Formula & Symmetry & Case & Functional & Remark & Result \\
\hline
amorphous oxide of Ga and Zn in the atomic ratio 1:1 & - & O atom (bonded to 2 Ga and 1 Zn at 1.84 to 1.97 Å) (the higher in coupling of 2 such), quenched sample no. 5, free of defects & r²SCAN with semicore states & such values missed their lab check; a learned potential made the glass & NQCC C_Q for ¹⁷O 4.90 MHz \\
wurtzite GaN with Ca on 8.33% of the cation sites and Zr on 8.33% of the cation sites & - & (0001) film at 0% biaxial strain, one quasi-random Ga40Ca4Zr4N48 cell, uniform polarization reversal through the layered hexagonal structure & r²SCAN+rVV10 & - & mean anion–cation relative displacement 1.236 angstrom; mean effective charge of an anion over its switching displacement -3.00 e \\
SiH3CH3 adsorbed on Si-terminated PtSi(011) (axes b < a < c) precovered with 3.8 CH3 per nm² & - & 1.58 nm² cell & rev-vdW-DF2 & - & C-H bond length of the adsorbed species 1.10 angstrom; C-Si bond length of the adsorbed species 1.88 angstrom; r$_{max}$(Si–H), adsorbate-internal bonds 1.50 angstrom \\
amorphous oxide of In and Zn in the atomic ratio 1:5 & - & O atom (bonded to 1 In and 3 Zn; 3.29 Å from the defect) at an O vacancy (charge 0; the missing O was bonded to 1 In and 3 Zn; nearest metals Zn at 1.7 Å, Zn at 1.7 Å, Zn at 1.7 Å, In at 2.5 Å and In at 3.4 Å) & DFT-r2SCAN & not checked against measurements; a learned potential made the glass; with the core hole its sign may differ & initial-state contribution to the O 1s binding energy shift from the average over O atoms in the defect-free film -0.21 eV; initial-state O 1s core-level binding energy shift relative to the same atom in the defect-free structure 0.06 eV \\
4H-carborundum & - & N-Ti pair (N$_\text{i}$–Ti$_\text{Si}$), 4H polytype, charge -1, on the Si site with 4 C at 1.88 to 1.89 Å and the C site with 4 Si at 1.88 to 1.90 Å, atom: C with 1 N at 1.38 Å, 2 Si at 1.79 Å and 1 Ti at 2.06 Å, 1.4 Å from the defect & DFT-r2SCAN & - & ground-state Bader charge of C -1.31 e; change in C Bader charge relative to the perfect crystal 1.42 e \\
isolated slab of 7 cation layers cleaved from bulk α-Al$_{2}$O$_{3}$ (corundum, R$\bar{3}$c) along the (0001) plane & - & indexed on a 4.8 × 4.8 × 13.0 Å cell, 2×2 cell, bare, doped with 2 N for O and 1 O vacancy per 78 Å² cell, dopants in the second cation layer & LDA on r²SCAN+rVV10 geometries & not checked against measurements; includes a move of the O vacancy to the surface & N solution energy E$_{sol}$ (NH$_{3}$ as source, H$_{2}$O as by-product) 3.666 eV per N; vacuum-level offset of the doped film minus that of the undoped film (dopant-side face relative to the opposite face) 0.86 eV \\
Al(iPr-amd)(C2H5)2 adsorbed on Al-terminated Ni2Al3(10-11) & - & iPr-amd: N,N'-diisopropylacetamidinate & detailed balance with unit sticking on optB88-vdW//rev-vdW-DF2 & the same calculation in rev-vdW-DF2 missed its lab check on binding energies; some starts fell apart, so it may be short-lived & log10 of the rate constant for desorption in s⁻¹ at 200 °C 2.4; log10 of the rate constant for desorption in s⁻¹ at 300 °C 6.0; log10 of the rate constant for desorption in s⁻¹ at 400 °C 8.4 \\
MoH2Cp2 adsorbed on Si-terminated tetragonal MoSi2(112) precovered with 7.3 H per nm² & - & in-plane cell area 1.65 nm² & optB88-vdW//rev-vdW-DF2 & the same calculation in rev-vdW-DF2 missed its lab check on clean surfaces; the surface itself rearranges & adsorption energy E$_{ads}$ (negative = bound) -1.44 eV \\
H-terminated Si(111) (apart from the reaction site) & - & band of the symmetric Si-Cl stretch of Cl bonded to Si (mixed with the Si-Si stretch of SiH bonded to two Cl and Si; one mode per cell) at the reacting site after the step SiHCl3(g) → SiHCl2* + Cl* (at two neighbouring top atoms (bare Si and bare Si)), in-plane cell area of 1.2 nm² & DFT-PBEsol & the product may have lower forms & average interatomic distance in the bonds that stretch 2.058 angstrom \\
dissociation of Co(CO)$_{3}$(NO)* into Co(CO)$_{2}$(NO)* and CO* on the Si-terminated CoSi$_{2}$(111) slab precovered by CO at 3.6 per nm² & - & in-plane cell area 1.12 nm² & harmonic transition-state theory on optB88-vdW//rev-vdW-DF2 & the same calculation in rev-vdW-DF2 missed its lab check on clean surfaces' barriers; may be too fast, as any rise to the separated fragments isn't counted & log10 of the forward rate coefficient in s⁻¹ at 200 °C 7.7; log10 of the forward rate coefficient in s⁻¹ at 300 °C 8.6; log10 of the forward rate coefficient in s⁻¹ at 400 °C 9.3 \\
amorphous In-Ga oxide (In:Ga = 1:1) & - & O atom (bonded to 2 In and 1 Ga; 3.02 Å from the defect) at an O vacancy (charge +2; the missing O was bonded to 3 In and 1 Ga; nearest metals In at 2.3 Å, Ga at 2.4 Å, In at 2.6 Å, In at 2.8 Å and In at 3.8 Å) & LAK on r²SCAN geometries & such values missed their lab check; a learned potential made the glass & NQCC C_Q for ¹⁷O 4.64 MHz \\
reaction TaCp(CO)2* → Ta(CO)2* + (Cp)* on N-terminated ε-TaN(10-11) & - & - & harmonic transition-state theory on RPBE//rev-vdW-DF2 & a pose with a barely broken bond is lower; a much lower path may exist & log10 of the forward rate coefficient in s⁻¹ at 200 °C 0.0; log10 of the forward rate coefficient in s⁻¹ at 300 °C 2.3; log10 of the forward rate coefficient in s⁻¹ at 400 °C 3.9 \\
Al$_{3}$InAs$_{4}$ & P$\bar{4}$3m, no. 215 & Ba substitutional on Al, alloy with ordered site occupancies & DFT-r2SCAN & - & shortest Ba–As separation, defect charge 0 2.96 angstrom; displacement of Ba from the lattice site in charge state 0 0.80 angstrom; shortest Ba–As separation, defect charge -1 3.01 angstrom; displacement of Ba from the lattice site in charge state -1 0.64 angstrom \\
YCl$_{3}$ + CH$_{3}$ → YCl$_{2}$ + CH$_{3}$Cl (abstraction, gas phase) & - & - & transition-state theory with Eckart tunneling on ωB97M-V//ωB97X-D3(BJ) & not checked against measurements & base-10 logarithm of the high-pressure-limit probability of reaction per collision at 100 °C -22.8; base-10 logarithm of the high-pressure-limit probability of reaction per collision at 200 °C -18.6; base-10 logarithm of the high-pressure-limit probability of reaction per collision at 300 °C -15.9; base-10 logarithm of the high-pressure-limit probability of reaction per collision at 400 °C -14.1 \\
the reaction CH3N(CH)CHC(CH2)O* → CH3NCHC(CH2)O* + CH* on Ni/Si-terminated NiSi(010) (axes b < a < c) & - & - & rev-vdW-DF2 & not checked against measurements & surface reaction energy ΔE, each adsorbate in its own cell -0.68 eV \\
reaction of adsorbed Zn(C$_{2}$H$_{5}$) with adsorbed WOF$_{4}$ to form adsorbed Zn(C$_{2}$H$_{5}$)F and WOF$_{3}$ on W(110) & - & - & rev-vdW-DF2 & this method puts whole depositions too far uphill; an adsorbate has partly split & surface reaction energy ΔE, each adsorbate in its own cell -0.59 eV \\